formula & space group & method & formation energy [eV/atom] \\
\hline
Tc$_{2}$SBr$_{2}$Cl$_{4}$ & C2/m & r2SCAN+rVV10 & -0.71 \\
WMo$_{2}$O$_{7}$ & Cc & r2SCAN+rVV10 & -2.17 \\
YTiN & P63/mmc & r2SCAN & -1.10 \\
CoInTeO$_{5}$ & P2$_{1}$/m & r2SCAN+U+rVV10 & -1.39 \\